DFT results

compound & symmetry & functional & result \\
\hline
In$_{2}$N$_{2}$Ti$_{3}$Zr & P3m1, No. 156 & r²SCAN & unscreened plasma energy of free electrons 3.00 eV; least unscreened plasma energy over polarisations 2.27 eV; lowest plasmon 14.37 eV; sunlight absorbed by an opaque piece 45 %; daylight through a 10 nm film 23 %; width of hyperbolic range 0.00 eV \\
In$_{4}$MgNi & I4/mcm, No. 140 & r²SCAN & unscreened plasma energy of free electrons 5.10 eV; least unscreened plasma energy over polarisations 4.35 eV; lowest plasmon 12.09 eV; plasmonic quality −ε1/ε2 at 633 nm 0.35; sunlight absorbed by an opaque piece 28 %; daylight through a 10 nm film 12 % \\
Au$_{2}$PtZn$_{8}$ & C2/m, No. 12 & r²SCAN & unscreened plasma energy of free electrons 6.86 eV; least unscreened plasma energy over polarisations 6.36 eV; lowest plasmon 12.40 eV; plasmonic quality −ε1/ε2 at 633 nm 1.0; sunlight absorbed by an opaque piece 24 %; daylight through a 10 nm film 26 % \\
LaNiRhSbSn & P4/nmm, No. 129 & r²SCAN & unscreened plasma energy of free electrons 3.45 eV; least unscreened plasma energy over polarisations 3.01 eV; lowest plasmon 13.95 eV; plasmonic quality −ε1/ε2 at 633 nm 0.11; sunlight absorbed by an opaque piece 45 %; daylight through a 10 nm film 29 % \\
MnPd$_{6}$Pt & Fm$\bar{3}$m, No. 225 & r²SCAN & unscreened plasma energy of free electrons 5.85 eV; lowest plasmon 7.99 eV; plasmonic quality −ε1/ε2 at 633 nm 0.86; sunlight absorbed by an opaque piece 27 %; daylight through a 10 nm film 27 %; mean interband ε2 from 800 to 2500 nm 43 \\
AgAlCa$_{2}$ & P2$_{1}$/m, No. 11 & r²SCAN & unscreened plasma energy of free electrons 3.85 eV; least unscreened plasma energy over polarisations 2.40 eV; lowest plasmon 3.78 eV; width of clear window above plasmon 0.00 eV; plasmonic quality −ε1/ε2 at 633 nm 1.1; sunlight absorbed by an opaque piece 28 % \\
FeGdSi & P4/nmm, No. 129 & r²SCAN & unscreened plasma energy of free electrons 3.27 eV; least unscreened plasma energy over polarisations 2.34 eV; lowest plasmon 15.90 eV; sunlight absorbed by an opaque piece 50 %; daylight through a 10 nm film 31 %; width of hyperbolic range 0.00 eV \\
HfLa$_{2}$P$_{4}$Sc & P2/m, No. 10 & r²SCAN & unscreened plasma energy of free electrons 3.83 eV; least unscreened plasma energy over polarisations 3.75 eV; lowest plasmon 0.98 eV; width of clear window above plasmon 0.12 eV; sunlight absorbed by an opaque piece 61 %; daylight through a 10 nm film 37 % \\